Computed values

At the DFT (r2SCAN) level, N(O) (site 2 of 2) in LuH2O2Cl [Pnma] (doped with 6.25% nitrogen) shows a theoretical widest gap near the Fermi level of 3.115 eV and a theoretical gap between filled and empty levels of 1.713 eV.

At the DFT (PBEsol) level, Sb substituting for Sn in K2SnHfSe4 [P2/m] (1 in 4) shows a substitution energy of 0.79 eV.

At the DFT (r2SCAN) level, neutral V(O) (6-fold site) in Cs2ZrO3 [Cmcm] (vs. pure elements, 36 atoms/cell) (remark: doubtful: it includes the strain energy of another functional's geometry) shows a defect formation energy of 6.58 eV.

At the DFT (LDA) level, the (101) Mg2TiAu3 surface [P4/mmm] (film 6.0 angstroms in thickness) shows a largest spin moment on one atom of 0.857 μB.

At the DFT (r2SCAN) level, Al3GaBP5 [Cm] shows a mean electron mass of 0.35 m_e.

At the hybrid DFT (HSE06) level, neutral Co(Cr) in V4CrCo [P4/mmm] (calculated in a cell of 24 atoms) shows a density of states within about 0.4 eV of the Fermi level of 0.689 states/eV per atom.

At the DFT (r2SCAN) level, Sc(Ti) in TiFe4In [F-43m] (sublattice concentration 1/4) (remark: doubtful) shows a density of states within about 0.4 eV of the Fermi level of 0.780 states/eV per atom, a spin polarisation near the Fermi level of -35.84 %, a net spin moment of the cell of 32.59 μB and a largest spin moment on one atom of 2.503 μB.

At the BEEF-vdW level, Ca2RuIr3Si4 [P-4m2] shows a density of states within about 0.4 eV of the Fermi level of 0.457 states/eV per atom.

According to MACE-MPA-0 (machine-learned potential), MgAl2GeO6 [C2/c] has a volume of 11.6 Å³/atom.

According to hybrid DFT (HSE06), neutral Pd(Al) in Pd5Al2 [P-1] (calculated in a cell of 28 atoms) has a density of states within about 0.4 eV of the Fermi level of 0.307 states/eV per atom.

According to HISS, ZnInAsSe [R3m] has a theoretical smallest direct gap of 1.296 eV and a hole mass (harmonic mean over directions) of 0.182 m_e.

At the hybrid DFT (HSE06) level, a sheet of TlCrO2Cl2 [Pmm2] (2 layers) (remark: doubtful) shows an electron affinity of 6.39 eV.